We ran HISS on orthorhombic Au$_2$Ru$_2$MoTa (space group Amm2) (remark: doubtful: the cell and its end members may not have kept one structure) and found that its mixing energy relative to TaRuAu and MoRuAu in the I4mm structure is 19.61 meV/atom.